Calculated properties

crystal & symmetry & method & remark & total magnetic moment per atom [μB/atom] \\
\hline
LaZnSnH & P3m1 & HSE06 & - & 0.00 \\
CaAl₄As₄ & P3m1 & r²SCAN & - & 0.00 \\
BaGe₂Sb₂ & P4₂mc & r²SCAN & - & 0.00 \\
germanium monosulfide (GeS) & Cmcm & rev-vdW-DF2 & - & 0.00 \\
HfVO₃ & Pna2₁ & r2SCAN+U & - & 0.00 \\
Pd5B & P21/c & r²SCAN & - & 0.00 \\
TbNiC₂ & Amm2 & r²SCAN & 4f moments left out & 0.00 \\
calcium orthoborate (Ca₃(BO₃)₂) & Pnnm & r²SCAN & - & 0.00 \\
Fe4NiRh & P3m1 & r²SCAN & - & 2.29 \\
Ra₂Sn & Fm3̄m & r²SCAN & - & 0.00 \\
AgGa2AsS2 & P-4m2 & r²SCAN & - & 0.00 \\
CsSc₄SbS₄ & P6̄m2 & r²SCAN & - & 0.00 \\
β-zinc metaphosphate & - & HSE06 & - & 0.00 \\
ScZr2N3F2 & Cmcm & r²SCAN & - & 0.00 \\
KCaCu₂Sb₂ & P3̄m1 & r2SCAN+rVV10 & - & 0.00 \\
Fe₂Al₂SiTe₂ & P2₁/m & r²SCAN & - & 0.00 \\
MgBeTi₂V₂O₈ & Cmc2₁ & r2SCAN+U & - & 0.00 \\
ZnSnO2 & Pca21 & r2SCAN+rVV10 & - & 0.00 \\
ZnCo2S4 & Fd-3m & r²SCAN & - & 0.00 \\
CsKSb & P6₃/mmc & r2SCAN+rVV10 & - & 0.00 \\
TlGaAl₂As₄ & Pmn2₁ & r2SCAN+rVV10 & - & 0.00 \\
HfTaW₃C₂ & I4mm & r²SCAN & - & 0.00 \\
Tl4Si2Te5Se & P-1 & r2SCAN+rVV10 & - & 0.00 \\
BPH₂ & P3m1 & r2SCAN+rVV10 & - & 0.00 \\
LiSi₃As₃ & C2/m & r2SCAN+rVV10 & - & 0.00 \\
Sc₃ZnB₄ & Pmmm & r²SCAN & - & 0.00 \\
TiSi₂O₆ & C2 & r²SCAN & - & 0.00 \\
YBiAlTe₃ & P3̄m1 & r2SCAN+D4 & - & 0.00 \\
Zr₂Nb₃Co₄CuSn₅ & I4̄m2 & r²SCAN & - & 0.00 \\
In₃SiS₄ & I4̄3m & r²SCAN & - & 0.00 \\
Cs₆CdTl₆Pb₆ & R3̄ & r²SCAN & - & 0.00 \\
NiBe7 & Fm-3m & r²SCAN & - & 0.00 \\